Simulation summary

Q: What does PBEsol give for the Pt_{Ru} defect in B2 AlRu [No. 221] (remark: not checked against measurements)?
A: The relaxation volume is 1.0 Å³, the slope of the formation energy with tensile biaxial strain in the (001) plane is -14 meV/% and the slope of the formation energy with tensile strain under uniaxial stress along [100] is -5 meV/%.

Task: estimate the DD-r2SCAN result for a C_{Si}-Crᵢ pair in diamond cubic Si [No. 227] (most stable geometry for each charge state) (remark: the pair may not be bound).
Answer: relaxation volume (charge +1, Fermi level at the valence band top) -14.7 Å³, relaxation volume (charge +1, Fermi level at the conduction band bottom) -17.4 Å³, slope of the formation energy with tensile biaxial strain in the (001) plane (charge +1, Fermi level at the valence band top, minimum over orientations) 97 meV/%, slope of the formation energy with tensile biaxial strain in the (001) plane (charge +1, Fermi level at the valence band top, maximum over orientations) 150 meV/%, slope of the formation energy with tensile strain under uniaxial stress along [110] (charge +1, Fermi level at the valence band top, minimum over orientations) 45 meV/% and slope of the formation energy with tensile strain under uniaxial stress along [110] (charge +1, Fermi level at the valence band top, maximum over orientations) 85 meV/%

Q: What does HSEsol give for a V_{O}-V_{Zn} pair in zincite (ZnO) (most stable geometry for each charge state) (remark: not checked against measurements)?
A: The relaxation volume (charge 0) is 8.0 Å³, the slope of the formation energy with tensile biaxial strain in the (001) plane (charge 0) is -97 meV/% and the slope of the formation energy with tensile strain under uniaxial stress along [100] (charge 0) is -27 meV/%.

Task: estimate the HSE06 result for a V_{Ge}-Oᵢ pair in diamond-cubic Ge (most stable geometry for each charge state).
Answer: relaxation volume (charge -1, Fermi level at the valence band top) -11.2 Å³, relaxation volume (charge -1, Fermi level at the conduction band bottom) -19.4 Å³, slope of the formation energy with tensile biaxial strain in the (001) plane (charge -1, Fermi level at the valence band top, minimum over orientations) -3 meV/%, slope of the formation energy with tensile biaxial strain in the (001) plane (charge -1, Fermi level at the valence band top, maximum over orientations) 202 meV/%, slope of the formation energy with tensile strain under uniaxial stress along [110] (charge -1, Fermi level at the valence band top, minimum over orientations) -1 meV/% and slope of the formation energy with tensile strain under uniaxial stress along [110] (charge -1, Fermi level at the valence band top, maximum over orientations) 138 meV/%

Task: estimate the HSE06 result for the Fe_{Al} defect in wurtzite AlN [No. 186] (most stable geometry for each charge state) (remark: not checked against measurements).
Answer: relaxation volume (charge +1, Fermi level at the valence band top) 1.3 Å³, relaxation volume (charge +1, Fermi level at the conduction band bottom) 8.3 Å³, slope of the formation energy with tensile biaxial strain in the (001) plane (charge +1, Fermi level at the valence band top) -1 meV/% and slope of the formation energy with tensile strain under uniaxial stress along [100] (charge +1, Fermi level at the valence band top) 0 meV/%

Task: estimate the r2SCAN result for the Auᵢ defect in HfO₂ [No. 29] (most stable configuration on the diffusion path) (remark: a rival form or path lies close; not checked against measurements).
Answer: relaxation volume (charge +3, Fermi level at the valence band top) 24.2 Å³ and relaxation volume (charge +3, Fermi level at the conduction band bottom) 29.5 Å³

Task: estimate the HSE06 result for a Hᵢ-Nᵢ pair in wurtzite GaN [No. 186] (most stable geometry for each charge state) (remark: not checked against measurements).
Answer: relaxation volume (charge +1, Fermi level at the valence band top) 14.2 Å³, relaxation volume (charge +1, Fermi level at the conduction band bottom) 20.3 Å³, slope of the formation energy with tensile biaxial strain in the (001) plane (charge +1, Fermi level at the valence band top) -301 meV/%, slope of the formation energy with tensile strain under uniaxial stress along [100] (charge +1, Fermi level at the valence band top, minimum over orientations) -145 meV/% and slope of the formation energy with tensile strain under uniaxial stress along [100] (charge +1, Fermi level at the valence band top, maximum over orientations) -42 meV/%

Task: estimate the r2SCAN result for a vacancy of O next to a vacancy of Si in ZrSiO4 [I41/amd] (in its lowest form at each charge) (remark: not checked against measurements).
Answer: relaxation volume (charge -2, Fermi level at the valence band top) 6.1 Å³, relaxation volume (charge -2, Fermi level at the conduction band bottom) -2.8 Å³, slope of the formation energy with tensile biaxial strain in the (001) plane (charge -2, Fermi level at the valence band top) -89 meV/%, slope of the formation energy with tensile strain under uniaxial stress along [100] (charge -2, Fermi level at the valence band top, minimum over orientations) -81 meV/% and slope of the formation energy with tensile strain under uniaxial stress along [100] (charge -2, Fermi level at the valence band top, maximum over orientations) -4 meV/%

Q: What does HSE06 give for the Hg_{C} defect in C [No. 227] (most stable geometry for each charge state)?
A: The relaxation volume (charge -1, Fermi level at the valence band top) is 17.0 Å³, the relaxation volume (charge -1, Fermi level at the conduction band bottom) is 16.1 Å³, the slope of the formation energy with tensile biaxial strain in the (001) plane (charge -1, Fermi level at the valence band top) is -879 meV/%, the slope of the formation energy with tensile strain under uniaxial stress along [110] (charge -1, Fermi level at the valence band top, minimum over orientations) is -482 meV/% and the slope of the formation energy with tensile strain under uniaxial stress along [110] (charge -1, Fermi level at the valence band top, maximum over orientations) is -387 meV/%.

Q: What does r2SCAN give for the Ni_{Si} defect in TiSi₂ [No. 63] (Si site, Wyckoff 4c, nearest neighbor Si, d_NN = 2.51 Å)?
A: The relaxation volume (216-site supercell) is -4.1 Å³, the distance from the defect atom to the nearest Si atom is 2.38 Å, the displacement of the Ni defect atom from the center of its site is 0.09 Å and the Bader charge of the Ni defect atom is -0.54 e.

Q: What does HSE06 give for the Cr_{B} defect in c-BN (most stable geometry for each charge state) (remark: not checked against measurements)?
A: The relaxation volume (charge +1, Fermi level at the valence band top) is 9.3 Å³, the relaxation volume (charge +1, Fermi level at the conduction band bottom) is 9.8 Å³, the slope of the formation energy with tensile biaxial strain in the (001) plane (charge +1, Fermi level at the valence band top) is -364 meV/% and the slope of the formation energy with tensile strain under uniaxial stress along [110] (charge +1, Fermi level at the valence band top) is -184 meV/%.

Task: estimate the DD-r2SCAN result for a F_{O}-V_{Al} pair in θ-Al₂O₃ (most stable geometry for each charge state) (remark: not checked against measurements).
Answer: relaxation volume (charge 0) -1.4 Å³